Computed values

We ran one-shot HSE06 on r2SCAN+rVV10 orbitals and geometries on an unsupported 8-cation-layer Hf0.5Zr0.5O2 (111) slab cleaved from the centrosymmetric orthorhombic Pbcn phase (indexed with a = 4.9 Å, b = 5.7 Å, c = 5.2 Å, alternating Hf/Zr layers, no adsorbates) (remark: not checked against measurements) and found that its ΔE_bulk of the parent phase relative to the m-phase (P21/c) is 82.2 meV per cation.